Simulation summary

formula & symmetry & case & functional & result \\
\hline
Cr3C2N & #189 & +1.6% biaxial strain in the (0001) plane & PET-MAD-S 1.6 (machine-learned potential) & volume 8.3 Å³ per atom \\
β-yttrium disilicate & #12 & +1% uniaxial strain along [001] & r2SCAN meta-GGA & computed band gap 5.48 eV \\